DFT results

Formula, Symmetry, Case, Functional, Remark, Result
Zr5Pb3P, P63/mcm, "neutral Zr vacancy (17-fold site), 36-atom cell, from the pure elements", r2SCAN meta-GGA, -, defect formation enthalpy ΔHf 2.6 eV
AgHf2Pd3, P4mm, "neutral Ag vacancy defect, 24-atom host supercell, chemical potentials taken from the elemental phases", DFT-LDA, doubtful: it includes the strain energy of another functional's geometry, defect formation enthalpy ΔHf 2.1 eV
YHfSb, P4/nmm, "neutral Hf vacancy, 24-atom cell", revTPSS, -, N(E) within ~0.4 eV of EF 0.793 states/eV per atom
Sr4Cu4Sc3AlN4, I4mm, -, SevenNet-0 (machine-learned potential), -, bulk elastic modulus 62 GPa